Calculated properties

formula; symmetry; method; remark; volume [Å³/atom]
Li2BaI4 (lithium barium iodide); C2/m, #12; HSE; doubtful: two programs disagree under PBEsol; 43.1